compound & space group & case & method & result \\
\hline
CoRuNi2 & Pmm2 & P4mm order & r2SCAN & mean density of states in a window of roughly ±0.4 eV centred on E$_F$ 1.165 states/eV per atom; spin polarisation of the electronic states near the Fermi level -33.51 %; max. atomic spin moment m$_s$ 1.796 Bohr magnetons \\
monoclinic ordered Nb$_2$MoSi$_{1.5}$Ge$_{0.5}$ & Cm, no. 8 & - & PET-OMat-S (machine-learned potential) & mean atomic volume 15.8 Å³ per atom \\